[r2SCAN+rVV10] Ni3N(0001) on La2O2Te(103): shortest distance across = 1.91 Å, interface dipole = 2.25 eV
[DFT-r2SCAN] TiTa2V2C3 (space group R-3m, no. 166): volume = 11.8 Å³ per atom
[r2SCAN+rVV10] P63/mmc Ti(10-10) on P42/m La2Pd2O5(110): shortest distance across = 1.89 Å, interface dipole = 0.799 eV
[r2SCAN+rVV10] PtSi(100) on AlN(0001)A, fit 2: shortest distance across = 1.79 Å, interface dipole = 2.52 eV
[r2SCAN+rVV10] Pt(111) on PbO(100) (remark: this method failed a lab check: work of separation): work of separation = 1.18 J/m²
[DFT-r2SCAN] HgCd2ZnS4 (space group Pmn2_1, no. 31): computed band gap = 1.29 eV
[r2SCAN+rVV10] Im-3m W(110) on I41/amd HfSiO4(101) (remark: this method failed a lab check: work of separation): work of separation = 2.15 J/m²
[an estimate of the branch point (r2SCAN)] CdIn3GeN5 (space group P2_1, no. 4): height of the branch point above the valence-band top = 1.42 eV